Calculated properties

At the r2SCAN meta-GGA level, diamond-cubic Ge [Fd-3m] shows a calculated band gap of 0.35 eV. At the GGA-PBE level, NbAl [I41/amd] shows a calculated band gap of 0.00 eV.